{"compound": "Ru_5 on the α-cristobalite SiO2(101) surface, surface Cl concentration 4.9 nm⁻²", "system": "lowest form found, unreacted with the surface", "method": "r2SCAN+rVV10", "remark": "this method missed its lab check; may include a change of the surface itself; rests on an intact structure that is metastable against reacting with the surface; the heaped form may be barely stable, or a saddle", "energy gain per atom on clustering of isolated adatoms (positive if clustering is favourable) [eV]": 2.33, "reaction energy for cluster(N) → cluster(N−1) + isolated adatom, all adsorbed [eV]": 3.24}
{"compound": "originally bare GaN(10-10) in which 2.0 N per nm² were replaced by 3 Br apiece", "system": "0.99 nm² cell", "method": "r2SCAN+rVV10", "⟨q_Bader⟩, added Br, CN_Ga = 2 [e]": -0.50, "d(Br-Ga), mean for added Br bonded to 2 Ga [Å]": 2.498}
{"compound": "amorphous Ga2O3", "system": "H atom (neighbours Ga at 1.59 Å (which has 3 O), Ga at 2.15 Å (4 O); nearest O at 2.50 and 2.64 Å) at an O vacancy holding one H (charge +1; as H on metal; the missing O was bonded to 3 Ga; nearest metals Ga at 2.0 Å, Ga at 2.0 Å, Ga at 2.2 Å, Ga at 3.1 Å and Ga at 3.3 Å)", "method": "HSE06 on r2SCAN geometries", "remark": "such values missed their lab check, which had only other elements; a learned potential made the glass", "electric quadrupole coupling constant C_Q of the ²H nucleus [MHz]": 0.070, "η_Q": 0.20}
{"compound": "gaseous MeSH", "system": "name: methanethiol", "method": "binary-encounter-Bethe (BEB) theory on G0W0 levels//ωB97X-D3(BJ)", "remark": "not checked against measurements", "electron-impact total ionization cross section (TICS) at 70 eV [Å²]": 7.53, "electron-impact total ionization cross section (TICS) at 100 eV [Å²]": 7.13, "electron-impact total ionization cross section (TICS) at 200 eV [Å²]": 5.42, "electron-impact total ionization cross section (TICS) at 500 eV [Å²]": 3.07, "electron-impact total ionization cross section (TICS) at 1000 eV [Å²]": 1.83}
{"compound": "AlN", "system": "carbon at the nitrogen position, charge +5, C relaxed off the site, like an interstitial beside a vacancy, no free-carrier scattering, 1e20 defects/cm³", "method": "PBEsol (partly with r2SCAN force constants) + T-matrix and Boltzmann transport", "remark": "the same calculation in r2SCAN missed its lab check on dopants that give free carriers", "avg. phonon-defect scattering rate (ΔM only, f = 2 THz) [ns⁻¹]": 0.00070, "avg. phonon-defect scattering rate (ΔM only, f = 3 THz) [ns⁻¹]": 0.0035, "avg. phonon-defect scattering rate (ΔM only, f = 4 THz) [ns⁻¹]": 0.011, "avg. phonon-defect scattering rate (ΔM only, f = 6 THz) [ns⁻¹]": 0.066, "avg. phonon-defect scattering rate (ΔM only, f = 8 THz) [ns⁻¹]": 0.25, "avg. phonon-defect scattering rate (ΔM only, f = 12 THz) [ns⁻¹]": 0.16}
{"compound": "(111) face of bare silver", "system": "ordered monolayer of the carboxylic acid C12H25NO2 (R-COOH → RCOO* + ½ H2, R = 11-aminoundecyl), 3.97 molecules per nm², 2 per cell", "method": "rev-vdW-DF2", "total number of gauche linkages in the tails [per cell]": 0, "average number of molecule–surface bonds [per molecule]": 2.5, "mean molecule–substrate oxygen–silver bond distance [Å]": 2.32}
{"compound": "atomic W on tetragonal-phase WSi2(112), Si termination, precovered by 4.8 CH groups per nm²", "system": "1.24 nm² cell", "method": "rev-vdW-DF2", "remark": "the layer rearranges into a higher form than its reference, and a lower one may exist", "shortest W–Si bond length between adsorbate and surface [Å]": 2.47, "shortest W(adsorbate)–W(surface) bond length [Å]": 3.07}
{"compound": "intermediate of the gas-phase reaction Hf(CH3O)(MeCp)2(CH3) + HOSiH2OSiH2OH → Hf(OSiH2OSiH2OH)(CH3O)(MeCp)2 + CH4", "system": "singlet, whose only reacting bonds are the old H-O and the new H-C, off the path; path: direct proton transfer from the second OH; second reactant: a molecular model of a pair of neighbouring silanols; surface modeled: silica", "method": "r2SCAN-D4//ωB97X-D3(BJ)", "remark": "not checked against measurements", "H(298 K) − ΣH(free reactants, 298 K) [kJ/mol]": -225.1}
{"compound": "monoclinic ZrO2", "space_group": "P2_1/c, monoclinic", "system": "platinum at the zirconium position, charge +2, spin 1, about C1 symmetry, nucleus: Zr with 7 O at 2.05 to 2.28 Å, 3.72 Å from the atom with the most spin", "method": "DD-PBE0 on HSE06 geometries", "remark": "a lower, rearranged state exists", "Voronoi atomic spin population ρ [electrons]": 0.001}
{"compound": "RuTi", "space_group": "Pm-3m, cubic", "system": "Re dissolved, rich limits set by the pure elements or spontaneous vacancies, ignoring other compounds", "method": "optB86b-vdW on r2SCAN geometries", "remark": "the same calculation in r2SCAN missed its lab check; may not be converged with the cell's size; this route is in doubt", "equilibrium E_a for Ti-vacancy-assisted diffusion from the ground-state site, Ru-rich [eV]": 5.70, "equilibrium activation energy Q for diffusion via Ti vacancies in the Ti-rich limit, measured from its lowest-energy site [eV]": 10.29}
{"compound": "reaction NiCp(NO)(g) + 5 H2O(g) → Ni(s) + 5 CO(g) + 15/2 H2(g) + NO(g)", "method": "r2SCAN+rVV10//rev-vdW-DF2", "remark": "this method missed its lab check, putting depositions too far uphill", "reaction energy (electronic) [eV]": 9.42, "Gibbs reaction energy at 200 °C, all gases at 1 bar each [eV]": 3.00, "Gibbs reaction energy at 300 °C, all gases at 1 bar each [eV]": 2.01, "Gibbs reaction energy at 400 °C, all gases at 1 bar each [eV]": 1.00}
{"compound": "an O vacancy with added 2 H near the interface of HfO2/SiO2 on Si(001)", "system": "0.1 Å into the amorphous SiO2 from interface 1, the upper (001) face of Si against SiO2", "method": "HSE06 hybrid DFT", "remark": "one site in one model; the passivant doesn't stay bonded at the defect", "total spin moment in charge state +2 [Bohr magnetons]": 0.00}